When cubic Cd₄OS₃ in P4̄3m is calculated with optB88-vdW (remark: doubtful: it includes the strain energy of another functional's geometry), the CdO–CdS mixing energy (F4̄3m endmembers as reference) is 37.94 meV/atom.

When Vac_W× in trigonal MoN₂W in P3m1 (36-atom cell, chemical potentials of the pure elements) is calculated with DFT-PBE, the formation energy E_f is 1.70 eV.